[DFT-r2SCAN] W₂Mo₃S₂Se₈, vanadium atom occupying a Mo lattice site (site 3 of 3) in a sheet, site fraction 1/6: maximum local spin moment = 0.525 μB
[vdW-DF2] SbFeO₂F₂ [C2/c, no. 15]: maximum local spin moment = 3.916 μB
[DFT-r2SCAN] LiF2H [P63/mmc], neutral H interstitial, 32-atom cell (remark: doubtful: two programs disagree under PBEsol): maximum local spin moment = 0.397 μB
[TM] Ga₁₅NiSb₁₆ [I-43m, no. 217] (remark: doubtful: the moment doesn't fit the electron count, so bands are partly filled on this k-mesh): maximum local spin moment = 0.774 μB
[DFT-HSE06] CaMnF₆ (010) surface [C2/m, no. 12], t_film = 5.7 Å (remark: doubtful: the result may have an error that comes from the set-up or the analysis): maximum local spin moment = 2.572 μB
[r2SCAN-L] Sc2ZnVO6 [P1]: maximum local spin moment = 0.928 μB
[DFT (LDA)] MnAu2Ag [I-4m2], (100) surface, 8.0 Å film: maximum local spin moment = 4.000 μB
[DFT-PBEsol] NdY₃S₆ [P2₁/m, no. 11]: maximum local spin moment = 3.051 μB
[optB86b-vdW] Ba₈Te₄PS₁₅ [Cm, no. 8]: maximum local spin moment = 0.219 μB
[DFT-r2SCAN] B-type Gd₂O₃: maximum local spin moment = 6.917 μB
[MGGAC] SrFeRuO₆ [P312, no. 149]: maximum local spin moment = 2.621 μB
[optB86b-vdW+U] Ba₂NiN₂ [I4/mmm, no. 139]: maximum local spin moment = 1.272 μB